{"compound": "rhombohedral La2AuAl6Ge4", "space_group": "R-3m", "system": "point defect Al_Ge^{0} (site 1 of 2), 52-atom cell, from the pure elements", "method": "DFT (PBEsol)", "formation energy [eV]": 1.0}
{"compound": "rhombohedral Mg5Ni3O8", "space_group": "R-3m", "system": "point defect V_O^{0} (next to 3 Mg and 3 Ni), 32-atom cell", "method": "DFT (r2SCAN)", "remark": "doubtful: the moment doesn't fit the electron count, so bands are partly filled on this k-mesh", "net spin moment of the cell [μB]": 10.88, "largest spin moment on one atom [μB]": 1.638}